Benchmark for Cu2S (P21/c)

### Density
| source | value | notes |
|---|---|---|
| r²SCAN+rVV10 | 6.08 g/cm³ | calculated |
| expt. | 5.6 g/cm³ | rhombic, 288 to 298 K |
| expt. | 5.7 g/cm³ | chalcocite, given as specific gravity |
| expt. | 5.8 g/cm³ | chalcocite, specific gravity |

### Band gap
| source | value | notes |
|---|---|---|
| r²SCAN+rVV10 | 0.24 eV | calculated |
| expt. | 1.2 eV | indirect |

### Formation energy
| source | value | notes |
|---|---|---|
| r²SCAN+rVV10 | -0.159 eV/atom | calculated |
| expt. | -19 kcal/mol, or -0.275 eV/atom | formation enthalpy, crystalline, from alpha sulfur |
| expt. | -80 kJ/mol, or -0.276 eV/atom | formation enthalpy, chalcocite, 298 K |